TaHfMnO6 (space group P42nm) by r2SCAN+U => mh* (ab plane) 3.7 m₀, c-axis hole effective mass 9.7 m₀